When the molybdenum silicide MoSi2 [I4/mmm] (Mo-rich by 0.2 at.%) is calculated with r2SCAN + transition-state theory with r2SCAN vibrations (remark: this method missed its lab check on diffusion in compounds; a lower path may exist; uses lower magnetic states in which it wasn't relaxed; may not be converged with the cell's size), the Arrhenius activation energy of the c-axis mass-transport diffusion coefficient of Mo (not the tracer coefficient) at 300 °C is 3.23 eV, the log10 D_Mo (cm²/s) at 100 °C, ∥ c, net transport, not tracer is -47.4, the log10 D_Mo (cm²/s) at 300 °C, ∥ c, net transport, not tracer is -32.1, the log10 D_Mo (cm²/s) at 400 °C, ∥ c, net transport, not tracer is -27.9, the pre-exponential factor of the net-transport (non-tracer) diffusion coefficient of Mo along the c axis is 0.0002 cm²/s and the ΔV* for Mo diffusion ∥ c (net transport, not tracer) is 0.28 atomic volumes.